Ti6PtAu [Pm-3], Pd substituting for Au, 1 in 4
functional: MACE-MPA-0 (machine-learned potential)
substitution energy: 0.0 eV

Ba₂Nb₅O₉ [No. 123], Ru on the Nb site (5-fold site), 1 in 10
functional: r2SCAN+SOC
remark: doubtful: it includes the strain energy of another functional's geometry
substitution energy: 3.0 eV

ordered Sn₀.₃Ge₀.₆Si₀.₁ [No. 8], Sb on the Ge site (site 2 of 6), 1 in 18
functional: optPBE-vdW
substitution energy: 0.5 eV

Nb₆C₃N [No. 146], B on the C site (site 1 of 3), 1 in 12
functional: hybrid DFT (HSE06)
substitution energy: 0.4 eV